1. GaSbO₄ (#216): HSE06 calculated smallest direct gap 3.929 eV, shear modulus (Hill average) 21.62 GPa, Young's modulus (Hill average) 60.26 GPa, elastic constant C11 108.3 GPa, elastic constant C12 87.13 GPa, elastic constant C44 34.72 GPa
2. Sr₂SH₂ (#139): LDA calculated smallest direct gap 2.526 eV
3. Mg₃GeN₃ (#148): HSE06 calculated smallest direct gap 3.333 eV, hole mass (harmonic mean over directions) 1.148 m_e
4. GaIn₃Se₆ (#146), at the lattice parameters of In₃GaS₆: r2SCAN+D3(BJ)-ATM calculated smallest direct gap 1.030 eV